Computed values

HSEsol predicts that Cu3Se2 (R32) has an electronic DOS in a window of about ±0.2 eV centered on the Fermi energy of 0.517 states/eV per atom, a shear modulus (VRH average) of 25.98 GPa, an E_Hill of 70.35 GPa, an elastic stiffness c11 of 119.9 GPa, an elastic stiffness c12 of 60.34 GPa and an elastic stiffness c13 of 64.38 GPa.

r²SCAN predicts that TaIrCo4 (F-43m) (-0.75% biaxial strain in the (001) plane) has an electronic DOS in a window of about ±0.2 eV centered on the Fermi energy of 0.928 states/eV per atom, a DOS spin polarization near EF of -55.90 % and a max. atomic spin moment ms of 1.917 μ_B.

MS-PBEl predicts that ZrPdCuIn (F-43m) (on the lattice of TiPdCuIn) has an electronic DOS in a window of about ±0.2 eV centered on the Fermi energy of 0.350 states/eV per atom and an average band velocity magnitude at EF of 4.942 10⁵ m/s.

r²SCAN predicts that SrIr2O6 (P-31m) has an electronic DOS in a window of about ±0.2 eV centered on the Fermi energy of 0.541 states/eV per atom, a DOS spin polarization near EF of 46.23 % and a max. atomic spin moment ms of 0.598 μ_B.

WC predicts that VRh (Cmmm) has an electronic DOS in a window of about ±0.2 eV centered on the Fermi energy of 0.782 states/eV per atom and an average band velocity magnitude at EF of 2.678 10⁵ m/s.

TASK predicts that Fe3Ga (Immm) has an electronic DOS in a window of about ±0.2 eV centered on the Fermi energy of 0.484 states/eV per atom, an average band velocity magnitude at EF of 4.758 10⁵ m/s, a DOS spin polarization near EF of -42.35 % and a max. atomic spin moment ms of 2.731 μ_B. Experimentally, Fe3Ga (Fm-3m) has an ordered moment of 2.18 μB (for Fe, 298 K, site D).

LDA+SOC gives WAl5 (R32) (-1% isotropic strain within the (10-10) plane) an electronic DOS in a window of about ±0.2 eV centered on the Fermi energy of 0.252 states/eV per atom, an E(ε) − E(0) of 2.866 meV/atom and a ⟨σ∥⟩ (tension positive) of -3.119 GPa.

WC gives beta-Cr2N (P-31m) (ε_[1-100] = +2%, uniaxial) an electronic DOS in a window of about ±0.2 eV centered on the Fermi energy of 1.017 states/eV per atom.

rev-vdW-DF2 gives HfSbTe4 (C2/m) an electronic DOS in a window of about ±0.2 eV centered on the Fermi energy of 0.453 states/eV per atom.

PBEsol predicts that YMnSb2 (P4/nmm) has an electronic DOS in a window of about ±0.2 eV centered on the Fermi energy of 0.864 states/eV per atom and a max. atomic spin moment ms of 3.109 μ_B.

LDA+SOC predicts that MnGaGe (P4/nmm) (+3.6% (001) biaxial strain, out-of-plane dimension fixed) has an electronic DOS in a window of about ±0.2 eV centered on the Fermi energy of 0.833 states/eV per atom, a max. atomic spin moment ms of 1.673 μ_B and a highest atom-resolved orbital moment mL in absolute value of 0.026 μ_B. Experimentally, unstrained MnGaGe (Cu2Sb type, P4/nmm) has an ordered moment of 1.66 μB (for Mn, M(I) site).

TPSS predicts that ScSbS (P4/nmm) (+4.5% uniaxial strain along [001]) has an electronic DOS in a window of about ±0.2 eV centered on the Fermi energy of 0.137 states/eV per atom.

HSE06 gives Ti2IrPtNi2Ga2 (P-4m2) an electronic DOS in a window of about ±0.2 eV centered on the Fermi energy of 0.561 states/eV per atom.

PBEsol gives Nb4W2RhCu (R-3m) an electronic DOS in a window of about ±0.2 eV centered on the Fermi energy of 0.889 states/eV per atom, a shear modulus (VRH average) of 71.07 GPa, an E_Hill of 193.1 GPa, an elastic stiffness c11 of 333.1 GPa, an elastic stiffness c12 of 181.0 GPa and an elastic stiffness c13 of 164.3 GPa.

r²SCAN predicts that Ta4AuC2P (P-6m2) has an electronic DOS in a window of about ±0.2 eV centered on the Fermi energy of 0.373 states/eV per atom.

PBEsol+SOC gives BaLuCuCoO5 (P4mm) an electronic DOS in a window of about ±0.2 eV centered on the Fermi energy of 0.695 states/eV per atom, a max. atomic spin moment ms of 2.262 μ_B and a highest atom-resolved orbital moment mL in absolute value of 0.183 μ_B.

PBEsol predicts that La2Fe2O3S2 (I4/mmm) (spin polarization neglected) has an electronic DOS in a window of about ±0.2 eV centered on the Fermi energy of 1.074 states/eV per atom.

AM05 predicts that Hf3Ga5 (Pmmm) has an electronic DOS in a window of about ±0.2 eV centered on the Fermi energy of 0.478 states/eV per atom.

r²SCAN predicts that Sr2Pd4As3 (I-4m2) (+1% biaxial strain in the (001) plane, other dimensions held) has an electronic DOS in a window of about ±0.2 eV centered on the Fermi energy of 0.385 states/eV per atom, an E(ε) − E(0) of 2.359 meV/atom and a ⟨σ∥⟩ (tension positive) of 1.917 GPa.

PBEsol gives ZrTi4N5 (I4/mmm) an electronic DOS in a window of about ±0.2 eV centered on the Fermi energy of 0.409 states/eV per atom, a shear modulus (VRH average) of 184.3 GPa, an E_Hill of 455.0 GPa, an elastic stiffness c11 of 519.4 GPa, an elastic stiffness c12 of 220.7 GPa and an elastic stiffness c13 of 124.9 GPa.

OFR2 predicts that ScInCS (P2/m) (+1.5% strain along the [001] axis, no transverse cell relaxation) has an electronic DOS in a window of about ±0.2 eV centered on the Fermi energy of 0.150 states/eV per atom.

r²SCAN gives MnCo2Sn (Fm-3m) (+3% strain along the [110] axis, no transverse cell relaxation) an electronic DOS in a window of about ±0.2 eV centered on the Fermi energy of 0.520 states/eV per atom, an average band velocity magnitude at EF of 4.303 10⁵ m/s, a DOS spin polarization near EF of -1.42 %, a max. atomic spin moment ms of 3.521 μ_B, a μ_orb of the most magnetic element of 0.020 μ_B and an E(ε) − E(0) of 10.71 meV/atom. As measured, unstrained MnCo2Sn (L2_1, Fm-3m) has an ordered moment of 4 μB (for Mn).

mTASK predicts that GaB2As2Sb (Imm2) (+0.5% isotropic strain within the (100) plane) has an electronic DOS in a window of about ±0.2 eV centered on the Fermi energy of 0.046 states/eV per atom.

PBEsol predicts that Ru3Ir2Ni2 (R-3m) (+1% isotropic strain within the (10-10) plane) has an electronic DOS in a window of about ±0.2 eV centered on the Fermi energy of 1.292 states/eV per atom, an E(ε) − E(0) of 4.999 meV/atom and a ⟨σ∥⟩ (tension positive) of 6.015 GPa.

rev-vdW-DF2 gives Y2Ag5Si2 (P4/mmm) an electronic DOS in a window of about ±0.2 eV centered on the Fermi energy of 0.522 states/eV per atom.

WC gives A15 Nb3Ge (-0.5% isotropic strain within the (111) plane) (remark: doubtful: the cells may differ in a second way, such as a distortion that only some of them made, so their differences needn't come from the stated change) an electronic DOS in a window of about ±0.2 eV centered on the Fermi energy of 1.345 states/eV per atom.

PBEsol predicts that ZrMg2Ga (I4/mmm) (lattice fixed to that of ZrIn2Ga) has an electronic DOS in a window of about ±0.2 eV centered on the Fermi energy of 1.060 states/eV per atom and an average band velocity magnitude at EF of 3.026 10⁵ m/s.

vdW-DF-cx predicts that Sc5HfAu4 (P4/mmm) has an electronic DOS in a window of about ±0.2 eV centered on the Fermi energy of 0.847 states/eV per atom.

PBEsol predicts that CoNiIr (P3m1) has an electronic DOS in a window of about ±0.2 eV centered on the Fermi energy of 1.448 states/eV per atom, an average band velocity magnitude at EF of 2.825 10⁵ m/s, a DOS spin polarization near EF of -25.25 % and a max. atomic spin moment ms of 1.680 μ_B.

PBEsol predicts that SrMnAgP (P4/nmm) has an electronic DOS in a window of about ±0.2 eV centered on the Fermi energy of 0.518 states/eV per atom, a DOS spin polarization near EF of -9.70 %, a shear modulus (VRH average) of 27.28 GPa, an E_Hill of 72.57 GPa, an elastic stiffness c11 of 129.8 GPa and an elastic stiffness c12 of 81.26 GPa.

PBEsol+D3(BJ) gives InSb (R-3m) an electronic DOS in a window of about ±0.2 eV centered on the Fermi energy of 0.581 states/eV per atom and an average band velocity magnitude at EF of 10.46 10⁵ m/s.

vdW-DF3-opt1 gives Au4AgCuAl2 (R-3m) an electronic DOS in a window of about ±0.2 eV centered on the Fermi energy of 0.258 states/eV per atom.